With r²SCAN50, we obtain for SnSi3 (space group R3m) a calculated electronic band gap of 2.5 eV.